Calculated properties

EuGe2-type BaSi2 by PBEsol + Boltzmann transport with electron-phonon scattering (remark: the same calculation in r2SCAN missed its lab check) → phonon-limited electrical resistivity along a at 295 K 22.3 μΩ cm, c-axis phonon-limited resistivity at 295 K 39.8 μΩ cm, phonon-limited electrical resistivity at 295 K from the direction-averaged conductivity 26.2 μΩ cm, electron mean free path at 295 K, ρλ/ρ_ph 7.82 nm
carbon-doped oxide (SiCOH) with one CH3 per Si (amorphous Si22C22O33H66 model), reaction Si-CH3 + NH3 → Si-NH2 + CH4 of one molecule with one Si-CH3 bond, at one 1.84 Å bond picked for a low transition state, with the attacked Si bonded to 3 O and 1 C, and the leaving C to 3 H and 1 Si at angles of 110°, 111° and 113° to the bond by rev-vdW-DF2 on r2SCAN+rVV10 geometries (remark: the same calculation in r2SCAN+rVV10 missed its lab check on reaction energies; the glass is a bond-switching model) → overall reaction energy from the separated molecule and glass to the reacted glass and gaseous by-product (negative if exothermic) -0.64 eV
MgCl2(10-14), reaction Mg(NMe2)2* → Mg vacancy + Mg(NMe2)2(g) at a top Mg atom (originally bonded to 5 Cl), 1.56 nm² cell by HSE06-D3(BJ)//r2SCAN+rVV10 (remark: not checked against measurements) → ΔE_des of the etch product 4.33 eV
α-cristobalite SiO2(101) with 4.9 single silanols per nm², C atom (in a molecule with no bond to the surface; bonded to 3 H and C; one of 2 alike) of intact adsorbed acetone, coverage 0.61 per nm² by r2SCAN ΔSCF on r2SCAN+rVV10 geometries (remark: not checked against measurements) → core-level C 1s binding-energy shift (relative to C bonded to 3 H and C in gaseous acetone) 0.05 eV, initial-state part of the C 1s shift (relative to C bonded to 3 H and C in gaseous acetone) 0.78 eV, final-state (screening) part of the C 1s shift (relative to C bonded to 3 H and C in gaseous acetone) -0.73 eV
(2×1) Si(001) with H termination everywhere else, band of the symmetric Si-H stretch of SiH2 bonded to Cl and Si (one mode per cell) at the reacting site after the step SiH2Cl2(g) → SiH2Cl* + Cl* (at the two atoms of one dimer (bare Si and bare Si)), 2.4 nm² cell by DFT-PBEsol (remark: the product may have lower forms) → mean bond distance of the stretching bonds 1.499 Å
gas-phase dissociation SnH2(NMe3)⁻ (in loosely held pieces) → SnH(NMe3)⁻ (as loosely held pieces) + H by ωB97M-V//ωB97X-D3(BJ) (remark: not checked against measurements) → dissociation energy D_0 2.66 eV
W (Im-3m), Al migration by the vacancy mechanism, path: the lowest for long-range travel, on W's site, paired with a vacancy of W by DFT-PBEsol (remark: this method missed its lab check) → lowest principal component of the activation elastic dipole tensor, transition state minus the orientation average of the ground state (positive if the crystal expands) -4.4 eV, intermediate principal value of the saddle-point elastic dipole tensor relative to the orientation-averaged ground state (positive = expansive) 3.4 eV, max. principal value of the migration dipole tensor, transition state minus orientational average of the ground state (> 0 for expansion) 5.4 eV
the reaction TiF4* + H* → TiF3* + HF* on Al-terminated Al3Ti(110) by harmonic transition-state theory on r2SCAN+rVV10//rev-vdW-DF2 (remark: the same calculation in rev-vdW-DF2 missed its lab check on barriers; may include the slab's own magnetism; the saddle is only one stage's, and another may be higher; DFT didn't follow the whole path) → base-10 logarithm of the per-site forward rate constant in s⁻¹ at 200 °C and unit coverages -11.1, base-10 logarithm of the per-site forward rate constant in s⁻¹ at 300 °C and unit coverages -6.5, base-10 logarithm of the per-site forward rate constant in s⁻¹ at 400 °C and unit coverages -3.3, log10(k_rev/s⁻¹) at 300 °C, per site at unit coverages 11.3
wurtzite InN (P63mc), C on N's site, with chemical potentials relative to the elements of 0 eV for C and -0.2 eV for N by r2SCAN with HSE06 band edges (remark: an unsure finite-size correction; the defect may not keep this charge in a larger cell; not checked against measurements) → defect formation energy of the +1 charge state for E_F at the valence band edge 3.26 eV
RuAl intermetallic (Pm-3m, cubic), in biaxial tension in (111), equal strains in the plane, free along its normal by DFT-r2SCAN (remark: run without spin, though a magnetic state lies lower at the highest stress) → stored elastic energy when biaxially strained by 0.8% 2.3 meV atom⁻¹, stored elastic energy when biaxially strained by 2% 14.1 meV atom⁻¹, stored elastic energy when biaxially strained by 4% 54.5 meV atom⁻¹, stored elastic energy when biaxially strained by 6% 117.9 meV atom⁻¹, stored elastic energy when biaxially strained by 8% 200.8 meV atom⁻¹
the reaction Ir(acac)3* → Ir(CH3C(O)CC(CH3)O)(acac)2* + H* on Ir(111) precovered with 1.9 acac per nm², 1.61 nm² cell, acac: acetylacetonate by harmonic transition-state theory on rev-vdW-DF2 (remark: this method missed its lab check on clean surfaces' barriers; the barrier may be too high, as the path starts above the reactants' lowest state; any barrier to entering the layer is left out; may be too fast, as any rise to the separated fragments isn't counted) → log10 of the reactive uptake coefficient at 300 °C, excluding site blocking by the layer -7.8
amorphous In-Ga-Zn-O (In:Ga:Zn = 3:1:1), In atom (bonded to 6 O; 2.78 Å from the defect) at interstitial H (charge -1; as H on metal; nearest metals In at 1.8 Å, Ga at 1.9 Å, In at 2.8 Å, In at 3.0 Å and In at 3.2 Å) by HSE06 on r2SCAN geometries (remark: such values missed their lab check, which had only other elements; a learned potential made the glass; usually not the lowest form at this charge) → ¹¹⁵In C_Q -268 MHz
zinc blende AlSb, point defect Sn_Sb by DFT-HSE06 (remark: spin-orbit coupling matters here, and is left out; may be too deep; a lower state may be missing; not checked against measurements) → (0/-1) CTL above the VBM 0.22 eV, (0/-1) CTL below the CBM 1.54 eV
Nb in place of Zr at the 180° domain wall on (010) in polar orthorhombic (Pca21) ZrO2, with the tetragonal pattern reversed and the polar layers in register, which is locally Pbca, charge +1, defect at (0, 0, 0) of the non-polar parent's cell, one defect per 54 Å² of wall by r2SCAN+rVV10 (remark: not checked against measurements; uncorrected for its images' field, which can attract the wall) → defect binding energy at the domain wall, where positive values favor binding -0.006 eV, magnitude of the energy change of the defect from one domain to the other 0.001 eV
Zr5Pb3 (P63/mcm), r2SCAN structure by PBEsol + Boltzmann transport with a constant relaxation time (remark: the same calculation in r2SCAN missed its lab check on Hall coefficients for a constant mean free path; a component's sign depends on the scattering that is assumed) → normal Hall coefficient at 295 K (low field along a, negative for n-type conduction) 0.644 ×10⁻¹⁰ m³/C, ordinary weak-field Hall coefficient at 295 K with the field along the c axis (negative for electron-like carriers) 14.3 ×10⁻¹⁰ m³/C, directional mean of the ordinary Hall coefficient for ω_cτ ≪ 1 at 295 K (R_H < 0 for electrons) 5.21 ×10⁻¹⁰ m³/C
InGaZnO4 with an amorphous structure, O atom (bonded to 2 In, 1 Ga and 1 Zn; 3.65 Å from the defect) at interstitial H (charge -1; as a hydroxyl; nearest metals Zn at 2.4 Å, Ga at 2.5 Å, Ga at 2.5 Å, In at 2.7 Å and Zn at 3.2 Å) by HSE06 on r2SCAN geometries (remark: such values missed their lab check; a learned potential made the glass; metals trap two of the electrons, and in HSE06 such forms are almost never as stable as charge +1; includes a lasting rearrangement of the glass) → NQCC C_Q for ¹⁷O 1.99 MHz